DFT results

| crystal | method | remark | phonon heat capacity C_v(100 K) in the harmonic approximation [J/g·K] | phonon heat capacity C_v(150 K) in the harmonic approximation [J/g·K] | phonon heat capacity C_v(200 K) in the harmonic approximation [J/g·K] | phonon heat capacity C_v(250 K) in the harmonic approximation [J/g·K] | phonon heat capacity C_v(300 K) in the harmonic approximation [J/g·K] | phonon heat capacity C_v(400 K) in the harmonic approximation [J/g·K] |
|---|---|---|---|---|---|---|---|---|
| gallium-silicon-antimony-tellurium glass (27 at.% Ga, 19 at.% Si, 8 at.% Sb and 46 at.% Te) | r2SCAN+rVV10 | a learned potential made the glass | 0.185 | 0.219 | 0.237 | 0.247 | 0.253 | 0.260 |